MACE-MPA-0 (machine-learned potential) predicts that Sn<sub>5</sub>PbSi<sub>4</sub>Ge<sub>2</sub> (#1) has a transverse speed of sound in a polycrystal of 1.943 km/s and an elastic Debye temperature of 213.4 K.
SOGGA11 gives LiSrAs (#194) a transverse speed of sound in a polycrystal of 2.999 km/s and an elastic Debye temperature of 339.7 K.
DFT-PBEsol gives NiGe (#59) a transverse speed of sound in a polycrystal of 2.343 km/s and an elastic Debye temperature of 336.4 K.
DFT-PBEsol predicts that Al<sub>5</sub>N<sub>3</sub>PAs (#44) has a transverse speed of sound in a polycrystal of 4.244 km/s and an elastic Debye temperature of 585.1 K.
DFT-PBEsol predicts that KSnS<sub>3</sub> (#2) has a transverse speed of sound in a polycrystal of 1.643 km/s and an elastic Debye temperature of 181.6 K.
DFT-HSE06 predicts that Co2IrAl3 (P4/mmm) has a transverse speed of sound in a polycrystal of 3.662 km/s and an elastic Debye temperature of 526.0 K.
DFT-PBEsol gives LaLuY2O6 (Pm) a transverse speed of sound in a polycrystal of 2.465 km/s and an elastic Debye temperature of 344.9 K.
Stillinger-Weber (force field) predicts that ordered Cd<sub>0.25</sub>Zn<sub>0.75</sub>Te<sub>0.25</sub>S<sub>0.75</sub> (#38) has a transverse speed of sound in a polycrystal of 2.654 km/s and an elastic Debye temperature of 310.6 K.
DFT-PBEsol gives ordered Sc<sub>0.25</sub>Ga<sub>0.5</sub>Al<sub>0.25</sub>N (#25) a transverse speed of sound in a polycrystal of 3.989 km/s and an elastic Debye temperature of 583.5 K.
DFT-PBEsol gives ReRh<sub>2</sub> (#71) a transverse speed of sound in a polycrystal of 3.498 km/s and an elastic Debye temperature of 483.2 K.
DFT-PBEsol predicts that Cs2PbZn2Se3S (Cm) has a transverse speed of sound in a polycrystal of 1.702 km/s and an elastic Debye temperature of 183.1 K.
PET-MAD-S 1.6 (machine-learned potential) gives ordered ZnSn<sub>0.5</sub>Si<sub>0.5</sub>Sb<sub>0.5</sub>P<sub>1.5</sub> (#1) a transverse speed of sound in a polycrystal of 2.961 km/s and an elastic Debye temperature of 346.1 K.
DFT-PBEsol predicts that AgCuIn<sub>2</sub>Se<sub>2</sub>S<sub>2</sub> (#1) has a transverse speed of sound in a polycrystal of 1.891 km/s and an elastic Debye temperature of 220.2 K.
DFT-PBEsol predicts that Hg<sub>3</sub>TeS<sub>2</sub> (#5) has a transverse speed of sound in a polycrystal of 1.204 km/s and an elastic Debye temperature of 134.5 K.
DFT-HSE06 gives Zr<sub>8</sub>TaW (#2) a transverse speed of sound in a polycrystal of 2.173 km/s and an elastic Debye temperature of 258.9 K.
PET-MAD-S 1.6 (machine-learned potential) gives BaSr<sub>2</sub>MgAg<sub>2</sub> (#107) a transverse speed of sound in a polycrystal of 1.700 km/s and an elastic Debye temperature of 175.6 K.